Computed values

| Crystal | System | Method | Remark | (1+/0) CTL below the CBM [eV] | (0/1-) CTL below the CBM [eV] | (1+/0) CTL above the VBM [eV] | (0/1-) CTL above the VBM [eV] |
|---|---|---|---|---|---|---|---|
| N on O's site in amorphous Ga-Zn oxide (Ga:Zn = 5:1) | at an O site originally bonded to Ga at 1.87 Å, Ga at 1.93 Å, Ga at 1.95 Å | DD-PBE0 | a learned potential made the glass; not checked against measurements, and a related check on crystals missed; a single hole may be bound too weakly; one site in one model | 2.02 | 1.91 | 2.64 | 2.75 |